Crystal	System	Method	Remark	Energy required to break the bond at T = 0 K [eV]
the gas-phase dissociation W(CO)(NO) → W(CO) + NO	-	ωB97M-V//ωB97X-D3(BJ)	not checked against measurements; unsure, as CCSD(T) disagrees; a ground state's spin is unsure	3.14
gas-phase dissociation SnMe3(OCH2CF3) → SnMe3 + OCH2CF3	-	ωB97M-V//ωB97X-D3(BJ)	not checked against measurements	3.76
the gas-phase dissociation Mn(O2CH)2 → Mn(O2CH) + O2CH	-	B2GP-PLYP-D3(BJ)//ωB97X-D3(BJ)	not checked against measurements	5.07
vapor-phase elimination of atomic H from HCNH to give HNC	parent molecule: iminomethyl radical	PBE0-D3(BJ)//ωB97X-D3(BJ)	not checked against measurements	1.55
gas-phase dissociation Mo(OEt) → Mo + OEt	-	PBE0-D3(BJ)//ωB97X-D3(BJ)	not checked against measurements; a structure keeps a stray imaginary mode	2.86
the gas-phase dissociation MoH(CO)2 → Mo(CO)2 + H	-	r²SCAN-D4//ωB97X-D3(BJ)	not checked against measurements; a ground state's spin is unsure	2.78
vapor-phase elimination of atomic F from PdF3 to give PdF2	-	B2GP-PLYP-D3(BJ)//ωB97X-D3(BJ)	not checked against measurements; a ground state's spin is unsure	1.85
the gas-phase dissociation CHF2Cl → CHFCl + F	-	ωB97M-V//ωB97X-D3(BJ)	not checked against measurements	5.07